Relaxed structures from a DFT study of Au on B's site at the As core of the 90° Shockley partial in BAs (F-43m)

They can include metastable forms and reference structures, such as a clean host or a free molecule. Learned potentials proposed many of the starting structures, and made any amorphous part.

Carriers that the clean core traps (288 As and 288 B atoms, charge +2), relaxed in r2SCAN:
576
Lattice="16.5858 -16.6472 0.0114 18.557 16.6472 -0.0169 0 0 13.5337" pbc="T T T"
As 17.325 -14.202 0.024
B 19.241 -13.496 0.024
As 13.283 -11.439 0.017
As 19.149 -11.422 0.017
B 15.236 -10.737 0.019
B 21.069 -10.705 0.011
As 9.281 -8.676 0.017
As 15.201 -8.652 0.013
As 21.038 -8.649 0.008
B 17.159 -7.966 0.013
As 17.178 -5.887 0.012
As 22.986 -5.917 0.002
B 24.932 -5.262 0.018
B 7.26 -5.171 0.01
B 13.262 -5.175 0.008
B 19.142 -5.203 0.008
As 24.965 -3.21 0.029
As 7.192 -3.076 0.003
As 13.343 -3.085 0.008
As 19.225 -3.127 0.008
B 3.217 -2.429 0.025
B 15.355 -2.415 0.009
B 21.196 -2.449 0
As 15.576 -0.338 0.021
B 0.986 0.356 0.033
B 17.56 0.351 0.003
As 17.796 2.425 0.008
As 29.995 2.377 0.017
As 6.489 2.487 0.007
As 12.068 2.551 0.021
B 25.823 3.015 0.035
B 19.784 3.118 0.005
B 31.936 3.129 0.011
B 14.003 3.175 0.008
As 25.848 5.135 0.017
As 14.08 5.227 0.008
As 19.892 5.195 0.006
B 27.838 5.847 0.005
B 16.023 5.901 0.005
B 21.874 5.876 0.009
As 10.251 7.974 -0.008
As 16.056 7.964 0.005
As 21.908 7.963 0.007
B 12.192 8.633 0.013
B 17.997 8.659 0.003
B 23.876 8.655 0.011
As 12.183 10.674 0.03
As 17.978 10.732 0.001
As 23.861 10.753 0.004
B 14.105 11.371 -0.005
B 19.917 11.432 0.002
As 19.837 13.511 0.002
B 15.943 14.178 -0.007
B 26.906 -2.584 0.108
As 2.987 -0.337 0.065
B 6.742 0.392 0.078
B 11.607 0.566 0.293
As 27.214 -0.588 0.413
B 9.951 0.56 0.991
As 29.491 -0.557 1.543
As 9.324 2.538 1.528
As 10.306 -3.005 1.59
B 7.364 5.963 1.643
As 14.405 -14.212 1.712
B 16.334 -13.5 1.715
As 16.233 -11.425 1.709
As 22.037 -11.398 1.693
B 12.254 -10.781 1.708
B 18.171 -10.731 1.707
As 12.235 -8.668 1.7
As 18.135 -8.657 1.703
As 23.93 -8.651 1.678
B 8.29 -7.963 1.71
B 14.209 -7.968 1.706
B 20.077 -7.963 1.7
B 25.875 -8.007 1.694
As 25.873 -5.977 1.703
As 14.229 -5.871 1.706
As 20.094 -5.897 1.699
As 8.291 -5.837 1.698
B 16.211 -5.194 1.704
B 22.044 -5.22 1.695
B 10.28 -5.125 1.651
As 22.112 -3.152 1.696
As 4.244 -3.102 1.718
As 16.296 -3.111 1.707
B 29.702 -2.584 1.696
B 24.064 -2.493 1.713
B 6.202 -2.366 1.729
B 12.386 -2.355 1.683
B 18.285 -2.427 1.699
As 18.483 -0.351 1.69
As 24.238 -0.409 1.681
B 20.484 0.342 1.666
B 33.231 0.348 1.685
B 14.696 0.363 1.726
As 14.903 2.442 1.701
As 20.745 2.412 1.689
As 3.638 2.455 1.709
B 28.87 2.984 1.705
B 16.864 3.124 1.7
B 22.78 3.076 1.692
B 5.519 3.193 1.688
B 11.18 3.298 1.683
As 28.826 5.122 1.696
As 16.968 5.199 1.697
As 22.859 5.168 1.697
As 11.204 5.305 1.691
B 24.859 5.834 1.717
B 13.144 5.93 1.697
B 18.929 5.89 1.697
As 13.159 7.969 1.704
As 18.968 7.969 1.696
As 24.878 7.956 1.703
B 15.092 8.653 1.697
B 20.926 8.662 1.696
As 15.073 10.71 1.696
As 20.911 10.748 1.695
B 16.996 11.417 1.693
B 22.866 11.456 1.697
As 16.919 13.488 1.687
B 18.832 14.2 1.691
As 18.616 16.293 1.697
B 27.804 -5.324 1.752
As 27.799 -3.295 1.797
As 12.731 -0.281 1.766
B 3.963 0.375 1.769
As 26.738 2.315 1.776
As 6.029 -0.268 1.866
B 26.194 0.284 1.939
As 9.848 -0.236 3.025
B 8.352 3.272 3.249
B 9.402 -2.301 3.291
As 32.278 -0.382 3.344
B 23.304 0.305 3.343
B 30.236 0.311 3.316
As 8.328 5.296 3.315
As 17.329 -14.201 3.406
B 19.243 -13.491 3.408
As 13.279 -11.445 3.398
As 19.148 -11.423 3.399
B 15.233 -10.742 3.398
B 21.071 -10.722 3.391
As 9.279 -8.68 3.399
As 15.201 -8.657 3.396
As 21.036 -8.664 3.389
B 11.248 -7.953 3.387
B 17.159 -7.969 3.394
B 22.969 -7.984 3.376
As 17.18 -5.89 3.393
As 22.972 -5.943 3.385
As 11.257 -5.832 3.369
B 24.914 -5.32 3.389
B 13.251 -5.16 3.397
B 19.141 -5.203 3.391
B 7.31 -5.111 3.399
As 24.928 -3.3 3.396
As 30.641 -3.21 3.407
As 13.311 -3.062 3.406
As 19.223 -3.129 3.388
As 7.298 -2.973 3.392
B 3.201 -2.433 3.402
B 15.34 -2.408 3.403
B 21.186 -2.446 3.385
As 21.351 -0.37 3.369
As 2.97 -0.339 3.415
As 15.557 -0.332 3.439
B 0.995 0.358 3.393
B 11.789 0.393 3.442
B 17.566 0.352 3.408
As 17.801 2.426 3.391
As 23.715 2.364 3.413
As 29.964 2.386 3.377
As 12.03 2.481 3.371
As 6.467 2.554 3.394
B 13.978 3.139 3.39
B 19.792 3.116 3.385
B 31.924 3.119 3.379
As 25.843 5.129 3.434
As 14.067 5.208 3.388
As 19.897 5.196 3.386
B 27.838 5.839 3.396
B 16.015 5.888 3.388
B 21.881 5.879 3.387
B 10.251 5.963 3.375
As 10.251 7.99 3.386
As 16.05 7.955 3.387
As 21.916 7.973 3.386
B 12.195 8.633 3.399
B 17.992 8.653 3.387
B 23.891 8.673 3.391
As 12.188 10.668 3.419
As 17.974 10.728 3.385
As 23.888 10.786 3.385
B 14.103 11.38 3.395
B 19.911 11.427 3.385
As 19.829 13.504 3.381
B 15.939 14.18 3.377
B 26.826 -2.596 3.506
B 25.813 3.009 3.477
B 6.92 0.559 3.689
As 26.513 -0.593 3.812
B 8.566 0.551 4.399
As 24.224 -0.566 4.927
As 9.192 2.519 4.928
As 10.293 -3.004 5.039
B 33.221 0.347 5.047
B 7.371 5.952 5.031
As 14.39 -14.215 5.09
B 16.326 -13.506 5.096
As 16.228 -11.429 5.093
As 22.035 -11.389 5.091
B 12.278 -10.748 5.09
B 18.167 -10.736 5.091
As 12.25 -8.651 5.08
As 18.13 -8.662 5.087
As 23.934 -8.654 5.064
B 8.288 -7.967 5.091
B 14.218 -7.959 5.086
B 20.071 -7.973 5.082
B 25.873 -7.991 5.086
As 25.873 -5.959 5.094
As 14.237 -5.869 5.083
As 20.085 -5.911 5.082
As 8.291 -5.844 5.086
B 27.809 -5.309 5.122
B 16.217 -5.194 5.084
B 22.03 -5.243 5.076
B 10.274 -5.126 5.066
As 22.081 -3.193 5.076
As 4.224 -3.12 5.086
As 16.306 -3.114 5.085
B 24.021 -2.58 5.073
B 29.661 -2.508 5.086
B 6.162 -2.369 5.083
B 18.292 -2.426 5.082
B 12.338 -2.35 5.118
As 29.479 -0.412 5.054
As 18.496 -0.35 5.09
B 20.475 0.347 5.071
B 3.845 0.372 5.122
B 14.578 0.37 5.144
As 14.888 2.44 5.09
As 20.733 2.419 5.082
As 3.633 2.462 5.09
B 16.86 3.12 5.081
B 22.75 3.098 5.083
B 28.952 3.087 5.097
B 5.523 3.212 5.091
B 11.13 3.173 5.058
As 11.177 5.234 5.062
As 16.967 5.197 5.08
As 22.849 5.182 5.084
As 28.876 5.176 5.084
B 13.123 5.896 5.08
B 18.93 5.886 5.078
B 24.846 5.858 5.101
As 13.148 7.948 5.086
As 18.967 7.965 5.078
As 24.873 7.966 5.087
B 15.087 8.635 5.078
B 20.926 8.656 5.079
As 15.075 10.692 5.077
As 20.907 10.74 5.076
B 16.995 11.415 5.075
B 22.86 11.443 5.076
As 16.923 13.49 5.071
B 18.839 14.2 5.073
As 18.629 16.294 5.061
As 27.797 -3.276 5.159
As 5.797 -0.286 5.172
As 12.5 -0.259 5.24
As 26.985 2.349 5.165
B 27.53 0.306 5.327
As 8.672 -0.266 6.404
B 9.142 -2.331 6.666
As 21.431 -0.378 6.728
As 32.356 -0.375 6.748
B 23.483 0.306 6.7
B 30.414 0.305 6.715
As 23.754 2.374 6.745
B 8.348 3.252 6.66
As 8.32 5.281 6.717
As 17.325 -14.202 6.791
B 19.241 -13.496 6.791
As 13.283 -11.439 6.784
As 19.149 -11.422 6.783
B 15.236 -10.737 6.785
B 21.069 -10.705 6.778
As 9.281 -8.676 6.784
As 15.201 -8.652 6.78
As 21.038 -8.649 6.775
B 11.254 -7.962 6.769
B 17.159 -7.966 6.779
B 22.976 -7.966 6.759
As 11.271 -5.852 6.751
As 17.179 -5.887 6.778
As 22.986 -5.917 6.769
B 24.932 -5.262 6.785
B 7.26 -5.171 6.777
B 13.262 -5.175 6.775
B 19.142 -5.203 6.775
As 24.965 -3.21 6.795
As 30.642 -3.225 6.762
As 7.192 -3.076 6.77
As 13.343 -3.085 6.775
As 19.225 -3.127 6.775
B 3.217 -2.429 6.792
B 15.355 -2.415 6.776
B 21.197 -2.45 6.766
As 2.987 -0.337 6.832
As 15.576 -0.338 6.788
B 0.986 0.356 6.8
B 6.742 0.392 6.845
B 17.559 0.351 6.77
As 17.796 2.425 6.775
As 29.995 2.377 6.784
As 6.489 2.487 6.773
As 12.068 2.551 6.788
B 25.823 3.015 6.802
B 19.784 3.118 6.772
B 31.936 3.129 6.778
B 14.003 3.175 6.775
As 25.848 5.135 6.783
As 14.08 5.227 6.774
As 19.892 5.195 6.773
B 27.838 5.847 6.772
B 10.25 5.941 6.751
B 16.023 5.901 6.771
B 21.874 5.876 6.776
As 10.251 7.974 6.759
As 16.056 7.964 6.772
As 21.908 7.963 6.774
B 12.192 8.633 6.78
B 17.997 8.659 6.77
B 23.876 8.655 6.778
As 12.183 10.674 6.797
As 17.978 10.732 6.768
As 23.861 10.753 6.771
B 14.105 11.371 6.762
B 19.917 11.432 6.769
As 19.837 13.511 6.769
B 15.943 14.178 6.76
B 26.907 -2.584 6.875
B 11.607 0.566 7.059
As 27.215 -0.588 7.18
B 9.951 0.56 7.758
As 29.491 -0.558 8.31
As 9.324 2.538 8.294
As 23.93 -8.651 8.444
B 10.28 -5.125 8.418
As 10.306 -3.005 8.357
B 12.386 -2.355 8.45
As 24.239 -0.408 8.448
B 20.484 0.342 8.433
B 11.18 3.298 8.45
B 7.364 5.963 8.41
As 14.405 -14.212 8.478
B 16.334 -13.5 8.482
As 16.233 -11.425 8.476
As 22.037 -11.398 8.46
B 12.254 -10.781 8.475
B 18.171 -10.731 8.474
As 12.235 -8.668 8.467
As 18.135 -8.657 8.47
B 8.29 -7.963 8.477
B 14.209 -7.968 8.473
B 20.077 -7.963 8.467
B 25.875 -8.007 8.461
As 25.873 -5.977 8.47
As 14.229 -5.871 8.472
As 20.094 -5.897 8.466
As 8.291 -5.837 8.464
B 27.805 -5.324 8.519
B 16.211 -5.194 8.471
B 22.044 -5.22 8.462
As 22.112 -3.152 8.463
As 4.244 -3.102 8.485
As 16.296 -3.111 8.474
B 29.702 -2.585 8.463
B 24.064 -2.493 8.48
B 6.202 -2.366 8.495
B 18.285 -2.427 8.466
As 18.483 -0.351 8.457
As 12.731 -0.281 8.533
B 33.231 0.348 8.451
B 3.963 0.375 8.535
B 14.696 0.363 8.492
As 26.738 2.315 8.543
As 14.903 2.442 8.468
As 20.745 2.412 8.456
As 3.638 2.455 8.476
B 28.87 2.984 8.472
B 16.864 3.124 8.467
B 22.78 3.076 8.458
B 5.519 3.193 8.455
As 28.826 5.122 8.463
As 16.968 5.199 8.464
As 22.859 5.168 8.463
As 11.204 5.305 8.458
B 24.859 5.835 8.484
B 13.144 5.93 8.464
B 18.929 5.89 8.464
As 13.159 7.969 8.471
As 18.968 7.969 8.463
As 24.878 7.956 8.47
B 15.092 8.653 8.463
B 20.926 8.662 8.463
As 15.073 10.71 8.463
As 20.911 10.748 8.462
B 16.996 11.417 8.46
B 22.866 11.456 8.464
As 16.919 13.488 8.454
B 18.832 14.2 8.458
As 18.616 16.293 8.464
As 27.799 -3.295 8.564
As 6.029 -0.268 8.633
B 26.194 0.284 8.706
As 9.848 -0.236 9.792
B 8.352 3.272 10.016
B 22.969 -7.984 10.143
As 11.257 -5.832 10.136
B 9.402 -2.301 10.058
As 21.351 -0.369 10.136
As 32.278 -0.382 10.11
B 23.304 0.305 10.11
B 30.236 0.311 10.083
As 29.964 2.386 10.144
As 12.03 2.481 10.138
B 31.924 3.119 10.145
As 8.328 5.296 10.082
B 10.252 5.963 10.142
As 19.829 13.504 10.148
B 15.939 14.18 10.144
As 17.329 -14.201 10.173
B 19.243 -13.491 10.175
As 13.279 -11.445 10.165
As 19.148 -11.423 10.166
B 15.233 -10.742 10.165
B 21.071 -10.722 10.158
As 9.279 -8.68 10.166
As 15.201 -8.657 10.163
As 21.036 -8.664 10.156
B 11.248 -7.953 10.154
B 17.159 -7.969 10.161
As 17.18 -5.89 10.16
As 22.972 -5.943 10.152
B 24.914 -5.319 10.156
B 13.251 -5.16 10.164
B 19.141 -5.203 10.158
B 7.31 -5.111 10.165
As 24.929 -3.3 10.163
As 30.641 -3.21 10.174
As 13.311 -3.062 10.173
As 19.223 -3.129 10.155
As 7.298 -2.973 10.159
B 3.201 -2.433 10.169
B 15.34 -2.408 10.17
B 21.186 -2.446 10.152
As 2.97 -0.339 10.182
As 15.557 -0.332 10.206
B 0.995 0.358 10.16
B 11.789 0.393 10.209
B 17.566 0.352 10.174
As 17.801 2.426 10.158
As 23.715 2.365 10.18
As 6.467 2.554 10.161
B 25.813 3.009 10.244
B 13.978 3.139 10.157
B 19.792 3.116 10.151
As 25.843 5.129 10.201
As 14.067 5.208 10.155
As 19.897 5.196 10.153
B 27.838 5.839 10.163
B 16.015 5.888 10.154
B 21.881 5.879 10.154
As 10.251 7.99 10.152
As 16.05 7.955 10.154
As 21.916 7.973 10.153
B 12.195 8.633 10.166
B 17.992 8.653 10.154
B 23.891 8.673 10.158
As 12.188 10.668 10.186
As 17.974 10.728 10.151
As 23.888 10.786 10.152
B 14.103 11.38 10.162
B 19.911 11.427 10.152
B 26.826 -2.596 10.273
B 6.92 0.559 10.456
As 26.514 -0.592 10.579
B 8.566 0.551 11.165
As 24.224 -0.566 11.694
As 9.192 2.519 11.695
As 12.25 -8.651 11.847
As 23.934 -8.653 11.831
B 20.072 -7.973 11.849
As 14.237 -5.869 11.85
As 20.085 -5.91 11.849
B 22.03 -5.243 11.843
B 10.274 -5.126 11.833
As 22.081 -3.193 11.843
As 10.293 -3.004 11.806
B 24.022 -2.58 11.84
B 6.162 -2.369 11.849
B 18.292 -2.426 11.849
As 29.48 -0.412 11.821
B 20.474 0.347 11.837
B 33.221 0.348 11.814
As 20.733 2.419 11.849
B 16.86 3.12 11.848
B 11.13 3.173 11.825
As 11.177 5.234 11.829
As 16.967 5.197 11.847
B 13.123 5.896 11.846
B 18.93 5.886 11.845
B 7.371 5.952 11.797
As 18.967 7.965 11.845
B 15.087 8.635 11.845
B 20.926 8.656 11.846
As 15.075 10.692 11.844
As 20.907 10.74 11.842
B 16.995 11.415 11.842
B 22.86 11.443 11.843
As 16.923 13.49 11.838
B 18.839 14.2 11.84
As 18.629 16.294 11.828
As 14.39 -14.215 11.857
B 16.326 -13.506 11.863
As 16.228 -11.429 11.859
As 22.035 -11.389 11.858
B 12.278 -10.748 11.857
B 18.167 -10.736 11.858
As 18.13 -8.662 11.854
B 8.288 -7.967 11.858
B 14.218 -7.959 11.853
B 25.873 -7.991 11.853
As 25.873 -5.959 11.861
As 8.291 -5.844 11.853
B 27.809 -5.309 11.889
B 16.217 -5.194 11.851
As 27.798 -3.276 11.926
As 4.224 -3.12 11.853
As 16.306 -3.114 11.852
B 29.661 -2.508 11.853
B 12.338 -2.35 11.885
As 5.797 -0.286 11.939
As 18.496 -0.35 11.857
B 3.845 0.372 11.889
B 14.578 0.37 11.911
As 26.985 2.349 11.932
As 14.888 2.44 11.857
As 3.633 2.462 11.857
B 22.75 3.098 11.85
B 28.952 3.087 11.863
B 5.523 3.212 11.858
As 22.849 5.182 11.851
As 28.876 5.176 11.851
B 24.846 5.858 11.868
As 13.148 7.948 11.853
As 24.873 7.966 11.854
As 12.5 -0.259 12.007
B 27.53 0.307 12.094
As 8.672 -0.266 13.171
B 9.142 -2.331 13.433
B 8.348 3.252 13.427
B 11.254 -7.962 13.536
B 22.976 -7.966 13.526
As 11.271 -5.852 13.518
As 30.642 -3.225 13.529
As 21.43 -0.378 13.494
As 32.356 -0.375 13.515
B 23.483 0.305 13.466
B 30.414 0.305 13.482
As 23.754 2.374 13.511
As 8.32 5.281 13.484
B 10.25 5.941 13.518
